Simulation summary

| crystal | system | method | remark | result |
|---|---|---|---|---|
| amorphous In-Ga oxide (In:Ga = 1:2) | nearest metal to an H on metal at an O vacancy holding two H (charge +2) | r2SCAN ΔSCF | not checked against measurements; a learned potential made the glass; without the cell's charged background, about 0.2 eV higher per unit of positive charge; some sites aren't minima in HSE06; some sites include a lasting rearrangement of the glass | mean Ga 2p core-level binding-energy shift over 8 Ga sites (relative to the Ga mean in the defect-free film) 0.20 eV; lowest Ga 2p binding energy shift among 8 Ga sites with respect to the Ga average in the defect-free film -0.04 eV; Ga 2p BE shift vs. the defect-free film's Ga mean (highest of 8 sites occupied by Ga) 0.53 eV; relative Ga 2p binding energy (Ga mean in the defect-free film set to zero), mean across the 4 sites with 3 O + 1 H coordination 0.20 eV; relative Ga 2p binding energy (Ga mean in the defect-free film set to zero), mean across the 4 sites with 4 O + 1 H coordination 0.21 eV |
| amorphous oxide of In and Zn in the atomic ratio 1:1 | O atom (neighbours Zn at 1.90 Å (which has 4 O), Zn at 1.98 Å (4 O), Zn at 2.00 Å (4 O), In at 2.13 Å (5 O)), defect-free, quenched sample 7, 1 eV broadening, energy scale calibrated to ZnO's measured peak | r2SCAN with half a core hole | such values missed their lab check; a learned potential made the glass | O K-edge absorption threshold (taken at a cross-section of 0.25 Mb) 532.11 eV; E_centroid (O K-edge XAS, 528–548 eV) 538.99 eV; O K-edge XAS peak position (1st of 2 peaks) 538.0 eV; energy of the 2nd of 2 peaks in the O K-edge XANES 542.1 eV |